| formula | system | method | remark | conduction band minimum minus the (+1/-1) transition level from the lowest formation energy over sites in each charge state (only the hydride included for -1) [eV] | depth of the thermodynamic transition level ε(+1/-1) below the CBM, using the most stable site for each charge [eV] |
|---|---|---|---|---|---|
| hydrogen interstitial defect in a-In-W-O, In/W = 5/1 | 165-atom sample no. 5 | HSE06 (relaxed in HSE06) | a learned potential made the glass; not checked against measurements; the RPA puts such levels lower in energy | -0.54 | -0.21 |